Task: estimate the r2SCAN+rVV10 result for Al2SnOCl6 in P21/c.
Answer: modulus of elasticity in shear 6.0 GPa, elastic modulus (E) 15.6 GPa, Poisson ratio 0.29, density ρ 2.58 g/cm^3, inverse volume compressibility 12.2 GPa and universal elastic anisotropy index 0.94

Q: What does r²SCAN give for cubic K-Zn compound KZn13 in No. 226?
A: The C11 is 173 GPa, the C12 is 29.0 GPa and the C44 is 55.6 GPa.

Q: What does r²SCAN give for ZrAuZn2 in Cmcm?
A: The total DOS at the Fermi energy calculated with SOC is 0.42 per eV per atom.

Q: What does r²SCAN give for orthorhombic chromium iridium boride Cr3IrB3 in No. 63?
A: The ΔE_f is -0.3 eV per atom.

Q: What does r²SCAN give for the 155Gd nuclear gamma resonance (NGR) spectrum of orthorhombic lithium gadolinium silicide Li4Gd3Si4 in No. 71?
A: The average Mössbauer isomer shift (IS) referenced to a source in a matrix of SmPd3 is 0.48 mm/s.

Q: What does r²SCAN give for orthorhombic niobium molybdenum boride NbMo3B4 in No. 38?
A: The g(E_F) is 0.38 per eV per atom.

Q: What does r²SCAN give for hexagonal magnesium vanadium aluminum carbide MgV4AlC2 in No. 187?
A: The shortest V–C bond length is 1.99 angstrom, the shortest V–Al bond length is 2.74 angstrom and the shortest Mg–Mg bond length is 2.92 angstrom.

Task: estimate the r²SCAN result for orthorhombic Hf-Ni-Pd-Pt compound HfNiPdPt in No. 47.
Answer: ΔE_f -0.8 eV per atom